Within revPBE+D3, K2SeBr3Cl3 [R-3m] (remark: doubtful: it includes the strain energy of another functional's geometry) is found to have a ΔE_f of -1.3 eV per atom.